First-principles data

compound  case  method  remark  ¹⁷O quadrupole coupling constant (C_Q) [MHz]
a-InGaZnO4 at a low density of 5.53 g/cm³  O atom (bonded to 1 In and 2 Ga at 1.86 to 2.06 Å), non-defective cell, melt-quench realization 3  LAK on r2SCAN geometries  such values missed their lab check; a learned potential made the glass  3.99